Relaxed structures from a DFT study of the gas-phase abstraction Si(OCH3)4 + F → Si(OCH2)(OCH3)3 + HF

They can include metastable forms and fragments. Learned potentials proposed many of the starting structures.

The products' complex (4 C, 1 F, 12 H, 4 O and 1 Si atoms, doublet), relaxed in ωB97X-D3(BJ):
22
pbc="F F F"
C -0.516 -0.312 -2.746
H -0.316 -0.827 -3.688
H 0.217 2.595 0.147
H -1.408 0.302 -2.593
O 0.07 -0.877 -1.648
Si -0.027 -0.251 -0.136
O -1.57 0.134 0.144
C -2.04 0.761 1.336
H -3.136 0.672 1.356
H -1.764 1.826 1.345
H -1.626 0.268 2.232
O 0.611 -1.34 0.882
C 0.2 -2.701 0.914
H 0.78 -3.216 1.693
H 0.385 -3.191 -0.056
H -0.873 -2.785 1.156
O 0.878 1.111 0.02
C 2.302 1.089 -0.128
H 2.751 0.405 0.607
H 2.576 0.769 -1.146
H 2.674 2.109 0.043
F -0.167 3.46 0.267
